Simulation summary

hybrid DFT (HSE06) run on diamond cubic Si, Li–Au defect pair (Li_i–Au_Si), charge 0, spin 1, about C3v symmetry, nucleus: Si with 3 Si at 2.33 Å and 1 Au at 2.36 Å, 2.36 Å from the atom with the most spin (remark: the ground state is unsure; rough, as it's sensitive to the k-mesh; the isotropic part lacks core polarization) finished: ²⁹Si principal hyperfine coupling constant (smallest in magnitude) = 16.8 MHz, median-magnitude eigenvalue of A(²⁹Si) = 16.8 MHz, ²⁹Si A-tensor eigenvalue of greatest magnitude = 19.4 MHz
hybrid DFT (HSE06) run on 4H-SiC (P63mc), Sc on Si's site next to a vacancy of C, 4H polytype, charge 0, spin 1/2, on the hexagonal site of C and the quasi-cubic site of Si, about Cs symmetry, nucleus: Si with 3 C at 1.85 to 1.90 Å, 3.23 Å from the atom with the most spin, mean of 2 alike (remark: the isotropic part lacks core polarization) finished: ²⁹Si principal hyperfine coupling constant (smallest in magnitude) = -29.9 MHz, median-magnitude eigenvalue of A(²⁹Si) = -32.1 MHz, ²⁹Si A-tensor eigenvalue of greatest magnitude = -54.1 MHz
hybrid DFT (HSE06) run on β-Si3N4, Ti–B defect pair (Ti_Si–B_Si), charge 0, spin 1/2, about Cs symmetry, nucleus: Si with 4 N at 1.70 to 1.78 Å, 1.78 Å from the atom with the most spin (remark: the isotropic part lacks core polarization) finished: ²⁹Si principal hyperfine coupling constant (smallest in magnitude) = 24.4 MHz, median-magnitude eigenvalue of A(²⁹Si) = 24.9 MHz, ²⁹Si A-tensor eigenvalue of greatest magnitude = 25.7 MHz
hybrid DFT (HSE06) run on sinoite (Si2N2O), F–F defect pair (F_O–F_O), charge -1, spin 1/2, about Cs symmetry, nucleus: Si with 3 N at 1.74 to 1.77 Å, 2.94 Å from the atom with the most spin, mean of 2 alike (remark: this charge is never the stable one; the isotropic part lacks core polarization) finished: ²⁹Si principal hyperfine coupling constant (smallest in magnitude) = -9.86 MHz, median-magnitude eigenvalue of A(²⁹Si) = -11.1 MHz, ²⁹Si A-tensor eigenvalue of greatest magnitude = -13.1 MHz